DFT results

Calculations on wurtzite GaN (biaxially strained by -0.75% in the (0001) plane) with vdW-DF2 yield a lowest optical phonon at the zone centre (negative if imaginary) of 136.3 cm⁻¹.

With DFT-PBE, we obtain for a sheet of CuAlAsI (+4.8% biaxial strain in its plane) a mean distance to the nearest neighbour of 2.515 Å, a height between the outermost atoms of 3.882 Å, a shortest distance from As to its first shell of neighbours of 2.316 Å and a longest distance from As to its first shell of neighbours of 2.503 Å.

Calculations on high-temperature clinoenstatite (MgO<sub>3</sub>Si) in C2/c (ε_[100] = +1%, uniaxial) with PET-OMAD-S (machine-learned potential) yield an energy relative to the unstrained cell of 0.425 meV/atom and a uniaxial stress, positive in tension of 1.234 GPa.

With DFT-PBEsol, we obtain for 2H delafossite CuO<sub>2</sub>Y a lowest optical phonon at the zone centre (negative if imaginary) of 37.52 cm⁻¹, a mean electronic relative permittivity of 5.068, a long-wavelength refractive index (mean over directions) of 2.251 and a birefringence (extraordinary less ordinary index) of -0.135.

With DFT-PBEsol, we obtain for AlGaNSb in P3m1 a density of states within about 0.2 eV of the Fermi level of 0.231 states/eV per atom and a mean Fermi velocity of 8.938 10⁵ m/s.

With rev-vdW-DF2, we obtain for Mo<sub>3</sub>S<sub>8</sub>W in P-6m2 a formation energy of -1.0 eV per atom.

With DFT-PBEsol, we obtain for CuNi<sub>2</sub> in I4/mmm a lattice constant a of 2.469 Å, a lattice constant c of 10.51 Å, a density of 9.380 g/cm³, a mean distance to the nearest neighbour of 2.437 Å, a shortest distance from Ni to its first shell of neighbours of 2.421 Å and a longest distance from Ni to its first shell of neighbours of 2.500 Å.

Calculations on Cl<sub>3</sub>Si in C2/m (sheared by +4.5% between the [010] and [100] axes) with DFT (LDA) (remark: without LO-TO splitting) yield a highest zone-center phonon frequency of 619 cm⁻¹.